First-principles data

Task: estimate the r2SCAN meta-GGA result for a TaVW(102) slab [P4/nmm, tetragonal].
Answer: surface energy 2.91 J m-2

Task: estimate the r2SCAN meta-GGA result for a rock-salt scandium monoxide(100) slab.
Answer: surface energy 1.08 J m-2

Task: estimate the r2SCAN meta-GGA result for Hf5Hg3 [P4/mmm, tetragonal].
Answer: magnetization M 0.00 μ_B/atom

Q: What does a fit to the RPA's screening (on r²SCAN's bands) give for Cu2InBSe4 [I-4, tetragonal]?
A: The screening parameter μ is 1.25 Å⁻¹.

Q: What does r2SCAN meta-GGA give for YNiAl [P-62m]?
A: The cell volume per atom is 18.1 Å3/atom.

Q: What does r2SCAN meta-GGA give for a boric oxide-II(110) slab?
A: The surface energy is 0.63 J m-2.
In experiments on B2O3 (phase not stated), the mean surface energy is 0.096 J/m² (solid).

Q: What does r2SCAN meta-GGA give for Hf8C3N4 [C2/m, monoclinic]?
A: The shear modulus of elasticity is 174 GPa and the modulus of elasticity in tension is 421 GPa.

Task: estimate the r2SCAN meta-GGA result for orthorhombic epsilon-gallia.
Answer: mass density 6.13 g/cm^3, formation energy with respect to competing phases 16 meV/atom and cohesive energy of the solid 4.91 eV/atom
When Ga2O3 (α (corundum type), R-3c) is measured, the density is 6.4762 g/cm³ (297 K, X-ray density). When Ga2O3 (β, monoclinic, C2/m) is measured, the cohesive energy is 4.9031 eV per atom (0 K).

Q: What does r2SCAN meta-GGA give for red bronze KMo3O9?
A: The bulk modulus is 45 GPa.

Task: estimate the RPBE result for a Ni3IrSi8(111) slab [Pm-3m, cubic] (no spin).
Answer: work function Φ 4.63 eV

Task: estimate the r²SCAN+rVV10 result for the (101) surface of BaPd2Ga [Pnma].
Answer: work function Φ 2.22 eV

Task: estimate the r2SCAN meta-GGA result for YCu4Al [Cmmm, orthorhombic].
Answer: magnetization M 0.00 μ_B/atom

Task: estimate the r²SCAN+rVV10 result for a Zn2Sn2SbAs3(31-1) slab [C2, monoclinic].
Answer: surface energy 0.74 J m-2

Task: estimate the r²SCAN+rVV10 result for CuGeAsS [Pca21, orthorhombic].
Answer: bulk modulus 79 GPa

Q: What does the study of doping limits (r²SCAN+rVV10, against HSE06's band edges) give for CsTlO [C2/m, monoclinic]?
A: The n-type dopability limit below the conduction-band minimum (CBM) is -0.36 eV.

Task: estimate the r2SCAN meta-GGA result for Na3OBr [Pm-3m].
Answer: computed energy band gap 2.61 eV

Task: estimate the DD-r²SCANH with spin-orbit coupling result for Na2Te2O7 [Imma, orthorhombic].
Answer: difference between the lowest direct and fundamental band gaps (E_dir − Eg) in DD-r2SCANH 0.02 eV

Task: estimate the r²SCAN+U result for Gd2TiO5 [Pnma].
Answer: ΔG_OH* 1.58 eV and reaction free energy of the OH* → O* step 2.40 eV

Task: estimate the r²SCAN+rVV10 result for a (001) slab of LaSbO4 (lanthanum orthoantimonate) [P21/c, monoclinic].
Answer: surface energy 1.11 J m-2

Task: estimate the r²SCAN+rVV10 result for vacancy-ordered double perovskite cesium hexachlorozirconate.
Answer: mass density 3.45 g/cm^3, formation energy with respect to competing phases -161 meV/atom and cohesive energy of the solid 4.11 eV/atom
Measurements on it find a density of 3.33 g/cm³ (cubic).

Q: What does r²SCAN+rVV10, against HSE06's band edges give for Mn replacing Cu (Mn_Cu) in Cu2Ga2Te3S [C2, monoclinic]?
A: The donor ionization energy is 0.07 eV and the deepest defect energy level (above the VBM or below the CBM, whichever is closer) is 0.07 eV.

Task: estimate the HSE06 hybrid DFT result for SrPrCuSe3 [Pnma, orthorhombic] (remark: 4f levels left out).
Answer: computed energy band gap 1.79 eV

Q: What does HSE06 hybrid DFT give for Ba7SrBi16O48 [P-31m, trigonal]?
A: The computed energy band gap is 2.80 eV.

Q: What does r²SCAN+rVV10 give for a neutral Bi vacancy in Ba2BiFeSe5 [Pnma] (Bi-rich)?
A: The defect formation enthalpy ΔHf is 2.50 eV.

Task: estimate the r²SCAN+U result for GaVO3 [P-1, triclinic].
Answer: shear modulus of elasticity 70 GPa and modulus of elasticity in tension 185 GPa

Task: estimate the DFT (PBEsol) result for HfMn3 [P3m1, trigonal].
Answer: shear modulus of elasticity 69 GPa and modulus of elasticity in tension 186 GPa

Task: estimate the TASK result for Ag2CdGeSe4 [I-4, tetragonal].
Answer: computed difference between the minimum direct gap and the fundamental gap with the TASK functional 0.00 eV

Q: What does r2SCAN meta-GGA give for Fe2Co3Al [P-3m1]?
A: The area-averaged γ of the equilibrium crystal shape (ECS) is 2.73 J m-2, the flatness of the Wulff construction is 1.01, the elongation of the equilibrium crystal shape is 1, the sphericity of the Wulff shape is 0.95 and the E_form (5 nm NP) is -0.094 eV/atom.

Q: What does r2SCAN meta-GGA give for the (0001) surface of Zr6PtBi2 [P-62m] (remark: on the Zr3Pt side of (0001), with the saddle 0.95 eV below the gas)?
A: The dissociative adsorption barrier of gas-phase H2S (r2SCAN) is 0.00 eV.

Q: What does r2SCAN meta-GGA give for Mg2CdZnO4 [I-42m, tetragonal]?
A: The cell volume per atom is 12.8 Å3/atom.

Task: estimate the the study of a defect in HSE06 (with r²SCAN's lattice and size correction) result for S replacing P (S_P) in SrGe(PO4)2 [C2/c, monoclinic].
Answer: EC − ED (HSE06) 1.89 eV, defect acceptor ionization energy EA − EV calculated with HSE06 4.67 eV and HSE06 ionization energy of the deepest defect level, measured from the nearer band edge 1.89 eV

Task: estimate the HSE06 hybrid DFT result for KN3O4 (potassium dinitramide) [P21/c, monoclinic].
Answer: computed minimum direct energy gap 4.53 eV